Calculated properties

Task: estimate the DFT-r2SCAN result for ludlamite H$_8$Fe$_3$P$_2$O$_{12}$.
Answer: lowest optical phonon at the zone centre (negative if imaginary) 77.53 cm⁻¹

Q: What does MACE-MPA-0 (machine-learned potential) give for rhombohedral dysprosium rubidium selenide (DyRbSe$_2$) (R$\bar{3}$m, rhombohedral)?
A: The lowest optical phonon at the zone centre (negative if imaginary) is 60.11 cm⁻¹.

Task: estimate the MACE-MPA-0 (machine-learned potential) result for tetragonal Mn-W-In compound Mn$_4$WIn$_3$ (P4/mmm, tetragonal).
Answer: lowest optical phonon at the zone centre (negative if imaginary) 52.90 cm⁻¹

Q: What does DFT-PBEsol give for tetragonal CuGa$_2$PS$_2$ (I$\bar{4}$m2, tetragonal)?
A: The lowest optical phonon at the zone centre (negative if imaginary) is 77.35 cm⁻¹.

Task: estimate the PET-OMAD-S (machine-learned potential) result for monoclinic In$_3$Al$_3$As$_4$P$_2$ (Cm, monoclinic).
Answer: lowest optical phonon at the zone centre (negative if imaginary) 44.02 cm⁻¹

Q: What does PET-OMat-S (machine-learned potential) give for tetragonal Nb-Cu compound Nb$_2$Cu$_3$ (I4/mmm, tetragonal)?
A: The lowest optical phonon at the zone centre (negative if imaginary) is 122.7 cm⁻¹.

Task: estimate the PET-OMAD-S (machine-learned potential) result for ScHfAl4 (F-43m).
Answer: lowest optical phonon at the zone centre (negative if imaginary) 138.1 cm⁻¹

Q: What does MACE-MPA-0 (machine-learned potential) give for TiTaNbCo (F-43m)?
A: The lowest optical phonon at the zone centre (negative if imaginary) is 150.6 cm⁻¹.

Q: What does DFT-PBEsol give for CrSi2 (P4/mmm) (remark: not the ground state)?
A: The lowest optical phonon at the zone centre (negative if imaginary) is 208.5 cm⁻¹.

Q: What does DFT-r2SCAN give for w-InN?
A: The lowest optical phonon at the zone centre (negative if imaginary) is 87.13 cm⁻¹.

Task: estimate the SevenNet-l3i5 (machine-learned potential) result for rhombohedral rubidium yttrium indium iodide (RbYIn$_2$I$_6$) (R3, rhombohedral) (remark: doubtful: it relaxed to a cell whose proportions differ from the given one's by over 8%).
Answer: lowest optical phonon at the zone centre (negative if imaginary) 18.31 cm⁻¹

Q: What does DFT-PBEsol give for tetragonal BeCdGeO$_4$ (I$\bar{4}$, tetragonal)?
A: The lowest optical phonon at the zone centre (negative if imaginary) is 105.7 cm⁻¹, the mean electronic relative permittivity is 3.659, the long-wavelength refractive index (mean over directions) is 1.913 and the birefringence (extraordinary less ordinary index) is -0.041.

Task: estimate the rVV10 result for monoclinic C$_6$H$_2$F$_4$ (P2$_1$/c, monoclinic) (at 2 GPa).
Answer: lowest optical phonon at the zone centre (negative if imaginary) 45.01 cm⁻¹

Task: estimate the HISS result for rhombohedral barium titanium hydride (BaTiH$_4$) (R$\bar{3}$m, rhombohedral).
Answer: lowest optical phonon at the zone centre (negative if imaginary) 95.87 cm⁻¹

Q: What does DFT-r2SCAN give for trigonal cadmium mercury zinc sulfide (CdHg$_2$ZnS$_4$) (P3m1, trigonal)?
A: The lowest optical phonon at the zone centre (negative if imaginary) is 20.58 cm⁻¹.

Q: What does SevenNet-0 (machine-learned potential) give for trigonal rubidium sodium iridium fluoride (RbNaIrF$_6$) (P312, trigonal)?
A: The lowest optical phonon at the zone centre (negative if imaginary) is 39.27 cm⁻¹.